[HSE06] Nb2TiZrN4 [#156]: computed band gap = 0.0 eV
[PBEsol] Ta2Zn3O8 [#15], potassium-for-tantalum substitution (K(Ta)), on 1 of 4 sublattice sites (remark: doubtful): net spin moment of the cell = 4 μB, largest spin moment on one atom = 0.998 μB